DFT results

a-InGaZnO4 (cooling rate 3 K/ps), Ga atom (bonded to 4 O at 1.81 to 1.92 Å), non-defective cell, melt-quench realization 3
functional: r2SCAN with semicore states
remark: such values missed their lab check; a learned potential made the glass
⁷¹Ga NMR quadrupolar coupling parameter C_Q: 18.1 MHz